DFT results

Crystal  System  Functional  Remark  Result
bare W(110) surface  reaction Al(iBu)3 → Al(iBu)2* + iBu* (Al(iBu)3 = triisobutylaluminium) at a full inhibitor layer of (dimethylamino)trimethylsilane (bound by SiMe3(NMe2) → SiC5H14N* + ½ H2; 2.0 per nm²), 1.48 nm² cell, gas at 10 Pa  transition-state theory on rev-vdW-DF2//r2SCAN+rVV10  not checked against measurements; from a constrained structure, not a true saddle; the inhibitors move aside, over an unknown barrier; with estimated vibrations  log10(k/s⁻¹) from the adsorbed state at 250 °C -3.5
bare RuO2(110) surface  reaction HfCl4 → HfCl3* + Cl*, 1.18 nm² cell  optB88-vdW//r2SCAN+rVV10  not checked against measurements; its electronic state is in doubt; r2SCAN+rVV10's magnetism here may be an artefact  final-state energy with products adsorbed, relative to reactants at infinite separation -4.16 eV
bare TiN(100) surface  reaction C4H11O3Si* + H2 → Si(nBu)(OH)3 + H* at a full inhibitor layer of butyltrihydroxysilane (bound by Si(nBu)(OH)3 → SiC4H11O3* + ½ H2; 5.6 per nm²), 1.78 nm² cell  rev-vdW-DF2//r2SCAN+rVV10  r2SCAN+rVV10 missed its lab check on layers' densities and losses; a higher saddle may lie on the way  activation barrier from the adsorbed state 2.86 eV; transition-state energy referenced to the reactants at infinite separation 2.82 eV
non-crystalline HfO2 with 6.7 surface OH groups per square nanometer  reaction C2H3O2* + H2O → AcOH + OH* at a full inhibitor layer of acetic acid (bound by AcOH + OH* → C2H3O2* + H2O; 6.7 per nm²), 1.19 nm² cell  ωB97M-V//r2SCAN+rVV10  r2SCAN+rVV10 missed its lab check on layers' densities and losses; one patch of a glass that a learned potential made  final-state energy with products adsorbed, relative to reactants at infinite separation 0.35 eV; net reaction energy with reactants and products at infinite separation 1.11 eV; desorption energy E_des of the gas-phase product 0.76 eV
clean c-TaN(100), distorted  reaction SiMe2(NMe2)2 → C6H17N2Si* + H* (by C-H scission, with the H going to the surface's N; SiMe2(NMe2)2 = bis(dimethylamino)dimethylsilane), 1.54 nm² cell, gas at 10 Pa  transition-state theory on optB88-vdW//r2SCAN+rVV10  r2SCAN+rVV10 missed its lab check on sticking probabilities; a structure isn't fully relaxed; its electronic state is in doubt; the ideal slab's distortion is peculiar to this cell; the product can fall back, so it assumes a further step that takes 1 s; with estimated vibrations  log10 of the net rate per site in s⁻¹ at 150 °C, ignoring competing reactions -3.0; log10 of the net rate per site in s⁻¹ at 250 °C, ignoring competing reactions -2.2; log10 of the net rate per site in s⁻¹ at 350 °C, ignoring competing reactions -2.3; log10 of the net rate per site in s⁻¹ at 450 °C, ignoring competing reactions -4.2
bare Cu(110) surface  tricarbonyl(trimethylenemethane)ruthenium adsorbed on a full inhibitor layer of (dimethylamino)trimethylsilane (bound by SiMe3(NMe2) → SiC5H14N* + ½ H2; 1.9 per nm²), 1.08 nm² cell  transition-state theory on optB88-vdW//r2SCAN+rVV10  not checked against measurements; with estimated vibrations  molecular desorption activation energy from the local Arrhenius slope at 250 °C 0.70 eV; log10 of the molecular desorption rate constant in s⁻¹ at 150 °C 9.2; log10 of the molecular desorption rate constant in s⁻¹ at 250 °C 10.8; log10 of the molecular desorption rate constant in s⁻¹ at 350 °C 11.9
amorphous SiO2 with 4.1 OH per nm²  (1-ethyl-1,4-cyclohexadiene)(ethylbenzene)ruthenium adsorbed on a full inhibitor layer of trimethoxy(propyl)silane (bound by Si(nPr)(OMe)3 + H* → SiC5H13O2* + CH4O; 2.8 per nm²), 1.45 nm² cell, gas at 10 Pa  transition-state theory on rev-vdW-DF2//r2SCAN+rVV10  not checked against measurements; one patch of a glass that a learned potential made; the slab has a lower form; with estimated vibrations  log10 of the equilibrium fractional coverage by the intact molecule at 250 °C, ignoring reactions -9.9
(0001)-oriented hexagonal La2O3 with a hydroxyl-terminated surface carrying 10.0 OH sites per nm²  reaction [C4H9S]* + MoCl5 → Cl* + [C4H9S]MoCl4 at a full inhibitor layer of butanethiol (bound by BuSH + OH* → C4H9S* + H2O; 5.8 per nm²), less one molecule per cell,, 1.20 nm² cell  HSE06-D3(BJ)//r2SCAN+rVV10  not checked against measurements; other bonds change too; the slab has a lower form; the surface has many forms, and lower ones may exist  net reaction energy with reactants and products at infinite separation -0.63 eV
bare Mo(110)  reaction InCp → C5H4In* + H* (by C-H scission; InCp = (cyclopentadienyl)indium) at a full inhibitor layer of aniline (bound by aniline → C6H6N* + ½ H2; 2.6 per nm²), 1.54 nm² cell  rev-vdW-DF2//r2SCAN+rVV10  not checked against measurements; an unconfirmed saddle; the inhibitors move aside, over an unknown barrier  transition-state energy referenced to the reactants at infinite separation 1.64 eV; activation barrier from the adsorbed state 2.13 eV; ΔETS = ETS(with inhibitor) − ETS(without inhibitor), best site on each surface 3.64 eV
Ru(0001), with a quarter layer of O in hcp hollows (2×2)  MoCl5 adsorbed on a full inhibitor layer of aniline (bound by aniline → C6H6N* + ½ H2; 4.0 per nm²), 1.76 nm² cell, gas at 10 Pa  transition-state theory on rev-vdW-DF2//r2SCAN+rVV10  not checked against measurements; each molecule is taken to wait as the bound ion; the adsorbed precursor is ionized, so this holds only at about one per cell; with estimated vibrations  log10 of the equilibrium fractional coverage by the intact molecule at 400 °C, ignoring reactions -4.2
OH-terminated wz-CoO(0001), 5.7 bridge-bonded OH per nm², a model for cobalt's native oxide  reaction C6H11* + H2O → C6H12O + H* at a full inhibitor layer of 3-hexyne (bound by hexyne + H* → C6H11*; 2.8 per nm²), 1.40 nm² cell, gas at 10 Pa  transition-state theory on HSE06-D3(BJ)//r2SCAN+rVV10  r2SCAN+rVV10 missed its lab check on layers' densities and losses; a higher saddle may lie on the way; a lower path may exist; includes a rearrangement of the surface; with estimated vibrations  log10(k/s⁻¹) from the adsorbed state at 250 °C -8.2
a-Si3N4 with an areal density of 4.3 per nm² for NH2 and 4.3 per nm² for NH  reaction N-H* + Hf(NMe2)4 → N-Hf(NMe2)3* + HNMe2 (Hf(NMe2)4 = tetrakis(dimethylamido)hafnium) at a full inhibitor layer of pinacolborane (bound by HBpin + H* → BC6H12O2* + H2; 1.7 per nm²), 1.16 nm² cell, gas at 10 Pa  transition-state theory on ωB97M-V//r2SCAN+rVV10  not checked against measurements; its edge-sharing tetrahedra may be unusually reactive; one patch of a glass that a learned potential made; the slab has a lower form; with estimated vibrations  log10 of the net rate per site in s⁻¹ at 150 °C, ignoring competing reactions -12.2; log10 of the net rate per site in s⁻¹ at 250 °C, ignoring competing reactions -11.5; log10 of the net rate per site in s⁻¹ at 350 °C, ignoring competing reactions -11.0
amorphous MoO3 with 4.1 OH per nm² (a model of molybdenum's native oxide)  reaction [C5H4N]H* + MoCl5 → [C5H4N]MoCl4* + HCl at a full inhibitor layer of pyridine (bound by pyridine → C5H4N* + H*; 2.0 per nm²), less one molecule per cell,, 1.46 nm² cell  HSE06-D3(BJ)//r2SCAN+rVV10  not checked against measurements; one patch of a glass that a learned potential made  final-state energy with products adsorbed, relative to reactants at infinite separation -0.50 eV; net reaction energy with reactants and products at infinite separation 0.10 eV
bare Co(0001)  dichlorobis(cyclopentadienyl)hafnium adsorbed, 0.84 nm² cell  r2SCAN+rVV10  crowded by its periodic images; the adsorbed molecule has a nearly broken bond  molecular E_ads, negative for exothermic adsorption -1.78 eV
Si0.5Ge0.5(100)(2×1) at 1 ML H coverage (one H on each dimer atom)  reaction Si-H* + RuCp2 → Si-Ru(C5H5)* + CpH (with further changes of bonds; RuCp2 = bis(cyclopentadienyl)ruthenium), 1.22 nm² cell  rev-vdW-DF2//r2SCAN+rVV10  r2SCAN+rVV10 missed its lab check on barriers; one random arrangement of the alloy  activation barrier from the adsorbed state 1.66 eV; transition-state energy referenced to the reactants at infinite separation 1.13 eV
Ge(100)-(2×1), with one H on each dimer atom  reaction Ge-H* + B2H6 → Ge-B2H5* + H2, 1.28 nm² cell, gas at 10 Pa  transition-state theory on optB88-vdW//r2SCAN+rVV10  r2SCAN+rVV10 missed its lab check on sticking probabilities; a higher saddle may lie on the way; other bonds change too; the saddle may be that of another motion  log10 of the net rate per site in s⁻¹ at 150 °C, ignoring competing reactions -11.3; log10 of the net rate per site in s⁻¹ at 250 °C, ignoring competing reactions -8.8; log10 of the net rate per site in s⁻¹ at 350 °C, ignoring competing reactions -7.1; log10 of the net rate per site in s⁻¹ at 450 °C, ignoring competing reactions -5.8